Simulation summary

crystal  symmetry  system  theory  remark  result
monoclinic Rh3PtTe8  C2/m  neutral rhodium vacancy (V_Rh) (site 1 of 2), supercell size: 36 atoms  PBEsol  -  density of states N(E) averaged over approximately EF ± 0.4 eV 0.455 states/eV per atom
trigonal Cd6Se5Te  P31m  -  PBEsol  -  lowest ω_opt(Γ) (< 0 if imaginary) 31.84 1/cm
trigonal Pt2Al3  P-3m1  (11-20) slab, d_slab = 4.2 Å  PBEsol  doubtful  density of states N(E) averaged over approximately EF ± 0.2 eV 0.458 states/eV per atom
MnFeCo2  P4/mmm  -  HSE06  -  density of states N(E) averaged over approximately EF ± 0.4 eV 0.412 states/eV per atom; spin polarization near EF -51.15 %; largest single-site spin moment (m_max) 3.711 μ_B
TiV2Cr  P4/mmm  (110) surface, 8.3 Å film  LDA  -  E_vac − EF 4.7 eV
tetragonal Mg2TiAu3  P4/mmm  (101) slab, d_slab = 6.0 Å  PBEsol+DMFT  -  highest long-lived on-site d-electron moment in the paramagnetic (PM) phase 0.762 μ_B; max. d-shell μ_inst 1.782 μ_B; mass enhancement m*/m 1.656
monoclinic MgZn5S3Se3  Cm  phosphorus atom occupying a sulfur lattice site (P_S) (next to 2 Mg and 2 Zn), 11.1% P doping  HSE06  -  computed largest gap near EF 1.918 eV; computed energy gap between occupied and unoccupied states 0.471 eV; net spin magnetic moment per cell 1 μ_B; largest single-site spin moment (m_max) 0.372 μ_B
V3Mo2Sn  Cmmm  -  PBEsol  -  E_f -0.1 eV/atom
AgBi2F8  C2/m  -  PBEsol  -  smallest interatomic separation 2.171 angstrom
monoclinic PdCuAgAu5  C2/c  -  EAM (force field)  -  atomic volume 16 Å³ per atom
orthorhombic Si (elemental silicon)  P2221  neutral vacancy (V_Si) (site 3 of 7), supercell size: 72 atoms  HSE06  -  mean outward NN displacement Δr around the defect -0.205 angstrom; largest atomic shift in the host crystal 0.486 angstrom
tetragonal MnNi14As  P4/mmm  neutral nickel vacancy (V_Ni) (site 5 of 5), supercell size: 32 atoms  BEEF-vdW  -  density of states N(E) averaged over approximately EF ± 0.4 eV 1.310 states/eV per atom; spin polarization near EF -45.46 %; net spin magnetic moment per cell 19.8 μ_B; largest single-site spin moment (m_max) 3.427 μ_B